First-principles data

| formula | symmetry | theory | result |
|---|---|---|---|
| AlNi | P4/mmm | GGA-PBEsol | resistivity times mean free path, ρλ (along c) 7.305 10⁻¹⁶ Ω m² |
| tetragonal Ag1 Al1 | P4/mmm, #123 | r²SCAN | resistivity times mean free path, ρλ (along c) 9.121 10⁻¹⁶ Ω m²; energy of mixing from Al and Ag in the Fm-3m structure 24.09 meV/atom |
| tetragonal N1 Ti1 | I4/mmm, #139 | GGA-PBE | resistivity times mean free path, ρλ (along c) 6.029 10⁻¹⁶ Ω m² |